Calculated properties

the reaction Ru(C2H5)Cp(CO)2* → Ru(CH3CH)Cp(CO)2* + H* on Ru(0001) precovered with 5.0 O per nm² (lateral cell area: 1.59 nm²) was studied in RPBE//rev-vdW-DF2 (remark: the reactant is unbound in this method, so this means little), where its activation energy (Ea) relative to the adsorbed reactant state equals 0.64 eV.
the gas-phase reaction BBr3(PH3) → BBr3 + PH3 was studied in r2SCAN-D4//PBE0-D3(BJ) (remark: this method missed its lab check), where its bond dissociation enthalpy at 298 K equals 47.2 kJ mol⁻¹.
Within scalar-relativistic r2SCAN, an isolated pair of neutral F and Hf atoms (lowest electronic state found) is found to have a relative energy E_rel of the second-lowest vs. the lowest electronic configuration found at 1.1 Å of 0.71 eV, a relative energy E_rel of the second-lowest vs. the lowest electronic configuration found at 1.2 Å of 0.97 eV and a relative energy E_rel of the second-lowest vs. the lowest electronic configuration found at 1.6 Å of 0.94 eV.
Within r2SCAN+rVV10, (Ca, Si)-codoped Al₀.₆₇Sc₀.₃₃N in the rocksalt structure (4.17% and 4.17% of cation sites, respectively) (fully relaxed, single Al₂₈Sc₁₆Si₂Ca₂N₄₈ SQS) (remark: not checked against measurements) is found to have a unit-cell parameter a of 4.246 Å.
Within ωB97M-V//PBE0-D3(BJ), the gas-phase reaction Zr(OMe)4(NHMe2) → Zr(OMe)4 + HNMe2 (remark: not checked against measurements) is found to have a bond dissociation enthalpy at 298 K of 70.1 kJ mol⁻¹, a ΔG (298 K, 1 bar) of 27 kJ mol⁻¹, a ΔG (500 K, 1 bar) of -4 kJ mol⁻¹ and a ΔG (700 K, 1 bar) of -34 kJ mol⁻¹.
the reaction Al(N(CH3)2)(Cp)* → Al(N(CH3)2)* + (Cp)* on Al-terminated γ-TiAl(110) was studied in harmonic transition-state theory on rev-vdW-DF2 (remark: this method missed its lab check on barriers), where its log10 kf(200 °C) in s⁻¹ equals 5.0, its log10 kf(300 °C) in s⁻¹ equals 6.5, its log10 kf(400 °C) in s⁻¹ equals 7.6 and its log10 of the backward rate constant in site⁻¹ s⁻¹ at 300 °C and unit coverages equals 12.0.
the Langmuir–Hinshelwood reaction of Ta(CH₃)₂(NH₂)Cl₂* with H* yielding Ta(CH₃)(NH₂)Cl₂* and CH₄* on N-terminated epsilon-TaN(101̄1) was studied in rev-vdW-DF2 (remark: this method puts whole depositions too far uphill), where its energy change of the surface reaction, each species adsorbed on its own equals -0.21 eV.
Within hybrid DFT (HSE06), O at an interstitial site in a-In₂O₃ (where at net charge 0 the defect is a peroxide dumbbell, its two O ends bound to In at 2.17/2.46/2.46 Å and 2.12/2.22 Å respectively) (remark: a learned potential made the glass; not checked against measurements, and a related check on crystals missed; the RPA puts such levels lower in energy; one site in one model; includes a lasting rearrangement of the glass) is found to have a (0/2−) thermodynamic transition level below the conduction band edge of 0.35 eV.
antipolar o-ZrO₂ (Pbca) with Ge substituted at 6.25% of the cation sites (in-plane cell vectors of the polar phase's (001) plane scaled by -3% biaxial strain, own orientation of lowest energy, one special quasi-random Zr₃₀Ge₂O₆₄ cell) was studied in DFT (LDA) (remark: not checked against measurements), where its shortest edge length of the pseudo-cubic unit cell equals 4.848 Å, its intermediate pseudocubic lattice parameter equals 5.071 Å and its longest pseudocubic lattice parameter equals 5.219 Å.
Within PBE0-D3(BJ), the gas-phase reaction ZrF4(OH2) → ZrF4 + H2O is found to have a Zr-O bond distance to the departing ligand in the reactant complex of 2.394 Å, a total bond order to the leaving ligand (Wiberg-Mayer analysis) of 0.24, a k_rel (relaxed force constant) of the bond undergoing dissociation of 62 N/m, a QTAIM charge of the leaving ligand in the reactant of 0.05 e and a De (frozen fragment geometries) of 88 kJ mol⁻¹.
Within hybrid DFT (HSE06), interstitial H in α-Al2O3 (space group R-3c) (in its lowest form at each charge) (remark: not checked against measurements) is found to have a Fermi level above EV at which the stable charge state changes between +1 and -1, for a hydrostatic volume change of -1.5% of 5.524 eV, a Fermi level above EV at which the stable charge state changes between +1 and -1, for a hydrostatic volume change of +1.5% of 5.475 eV, a defect level E(+1/-1) − Ev, (001) biaxial strain of -2% of 5.665 eV, a defect level E(+1/-1) − Ev, (001) biaxial strain of +2% of 5.134 eV, a Fermi level above EV at which the stable charge state changes between +1 and -1, for the lowest-energy defect orientation at -1% strain under uniaxial stress along [100] of 5.537 eV and a Fermi level above EV at which the stable charge state changes between +1 and -1, for the lowest-energy defect orientation at +1% strain under uniaxial stress along [100] of 5.449 eV.
Within transition-state theory on rev-vdW-DF2//r2SCAN+rVV10, the reaction [C4H9O3P]H* + RuCp2 → [C4H9O3P]Ru(C5H5)* + CpH (RuCp2 = bis(cyclopentadienyl)ruthenium) at a full inhibitor layer of butylphosphonic acid (bound by BuPO3H2 → PC4H10O3* + ½ H2; 5.6 per nm²) on bare TiN(100) (1.78 nm² cell, gas at 10 Pa) (remark: not checked against measurements; from a constrained structure, not a true saddle; its electronic state is in doubt; the final products' energy is unknown; with estimated vibrations) is found to have a log10 of the net turnover frequency in s⁻¹ at 150 °C, neglecting competing reactions of -104.1, a log10 of the net turnover frequency in s⁻¹ at 250 °C, neglecting competing reactions of -84.2 and a log10 of the net turnover frequency in s⁻¹ at 350 °C, neglecting competing reactions of -70.6.